First-principles data

Crystal, Space group, Theory, Largest local moment [μB], Saturation magnetisation μ_0M_s [T], min(E_non-FM) − EFM [meV per magnetic atom]
FeSe, P4/nmm, r²SCAN, 3.07, 0.00, -407